H2O adsorbed on a full inhibitor layer of butanoic acid (bound by nPrCOOH + OH* → C4H7O2* + H2O; 3.4 per nm²) on amorphous SiO2 with 4.1×10¹⁴ OH/cm² (1.45 nm² cell, gas at 10 Pa) was studied in transition-state theory on rev-vdW-DF2//r2SCAN+rVV10 (remark: r2SCAN+rVV10 missed its lab check on layers' densities and losses; one patch of a glass that a learned potential made; the slab has a lower form), where its log10 θeq of the intact molecule at 250 °C, neglecting reactions equals -7.9.
Within r2SCAN+rVV10, the reaction [C8H17O3P]H* + RuO4 → [C8H17O3P]ORuO2(OH)* at a full inhibitor layer of octylphosphonic acid (bound by OctPO3H2 → PC8H18O3* + ½ H2; 5.4 per nm²) on Cu (111), bare (1.48 nm² cell) is found to have a r‡(H–O) for the reacting atoms of 1.15 Å, a r‡(C–O) for the reacting atoms of 2.41 Å and a r‡(C–H) for the reacting atoms of 1.42 Å.
The reaction Hf(NMe2)4 → HfC8H24N4(H)* (in which the surface's O-H bond parts, with what it took from the surface in brackets; Hf(NMe2)4 = tetrakis(dimethylamido)hafnium) at a full inhibitor layer of phenylphosphonic acid (bound by PhPO3H2 + OH* → PC6H5O3* + H* + H2O; 3.3 per nm²) on amorphous HfO2 with 6.7×10¹⁴ OH/cm² (1.19 nm² cell) was studied in r2SCAN+rVV10 (remark: one patch of a glass that a learned potential made), where its QTAIM charge of the reacting O atom at the transition state equals -1.29 e, its QTAIM charge of the reacting H atom at the transition state equals 0.57 e and its QTAIM charge of the reacting N atom at the transition state equals -1.19 e.
Dimethylbis(methylcyclopentadienyl)hafnium adsorbed on a full inhibitor layer of aniline (bound by aniline → C6H6N* + ½ H2; 2.7 per nm²) on bare W(110) (1.48 nm² cell, gas at 10 Pa) was studied in transition-state theory on rev-vdW-DF2//r2SCAN+rVV10 (remark: not checked against measurements; with estimated vibrations), where its log10 θeq of the intact molecule at 250 °C, neglecting reactions equals -8.1.
Within r2SCAN+rVV10, tetrakis(dimethylamido)hafnium adsorbed on a full inhibitor layer of butyltrihydroxysilane (bound by Si(nBu)(OH)3 → SiC4H11O3* + ½ H2; 5.1 per nm²) on Ru (0001), bare (1.57 nm² cell) is found to have a minimum interatomic distance between Hf of the adsorbed molecule and H of the inhibitor layer of 3.20 Å, an elevation of the precursor's Hf above the highest non-hydrogen atom of the undisturbed layer of 2.8 Å and a Bader charge of the adsorbate of 0.02 e.
Within rev-vdW-DF2//r2SCAN+rVV10, bis(acetylacetonato)dicarbonylruthenium adsorbed on a full inhibitor layer of bis(dimethylamino)dimethylsilane (bound by SiMe2(NMe2)2 → SiC4H12N* + C2H6N*; 1.1 per nm²), less one molecule per cell, on clean TiN(100) surface (1.78 nm² cell) (remark: not checked against measurements) is found to have an energy of molecular adsorption, with negative values meaning bound of -3.48 eV.